First-principles data

compound; symmetry; theory; SOC-induced valence-band spin splitting [meV]; k-linear spin-splitting coefficient of the valence band [eV Å]; spin-splitting energy ΔE (CB) [meV]; conduction band spin splitting parameter α_c [eV Å]
CuF; I41/amd; r²SCAN with spin–orbit coupling; 0.00; 0.00; 0.00; 0.00